Simulation summary

- isolated slab with 6 metal-atom layers built from bulk ferroelectric Pca21 ZrO$_2$ in the (001) orientation, polar axis c, 1×2 cell, with 1 × (O²⁻ added on the positive face and O²⁻ taken off on the negative face) per 53 Å² cell: LDA on r2SCAN+rVV10 geometries (remark: not checked against measurements; rough, as the bare film leaves this phase) reaction energy per pair of charges placed on the surfaces, relative to the clean slab (negative if favourable) 0.805 eV
- isolated slab with 6 metal-atom layers built from bulk ferroelectric Pca21 Hf$_{0.5}$Zr$_{0.5}$O$_2$ in the (001) orientation, polar axis c, Hf and Zr in alternate planes, with 2 × (O replaced by NH) on each face per 26 Å² cell, faces named by its polarization as cut: HSE06 on r2SCAN+rVV10 geometries (remark: not checked against measurements; the film left that phase as it relaxed, and what it became depends on the search; rough, as the bare film leaves this phase) energy of reaction of the bare film with NH$_3$ to release H$_2$O, per O replaced by NH (exothermic if negative) 0.902 eV
- unsupported r-HfO$_2$(111) film (R3, 5 cation layers), indexed on a 5.1 × 5.1 × 5.1 Å cell, with 2 H2O taken up on each face per 44 Å² cell, faces named by its polarization as cut: r2SCAN on r2SCAN+rVV10 geometries (remark: the same calculation in r2SCAN+rVV10 missed its lab check; the film left that phase as it relaxed, and what it became depends on the search; rough, as the bare film leaves this phase) energy of adsorption on the initially bare film, per H$_2$O (negative when energetically favoured) -1.410 eV